Calculations on Y3AlSi5ON10 [P2] (site: Y1) with r²SCAN+U ΔSCF, scaled to measurement yield an estimated energy of Ce³⁺'s lowest 4f-5d absorption of 2.62 eV. With DFT-r2SCAN, we obtain for L21 Co2NbAl a mean energy of a set of vacancies of 2.08 eV.